{"compound": "orthorhombic GeSc2S4", "space_group": "Fmmm", "method": "r²SCAN", "crystal density [g/cm³]": 3.429, "average nearest-neighbor distance ⟨dNN⟩ [angstrom]": 2.570}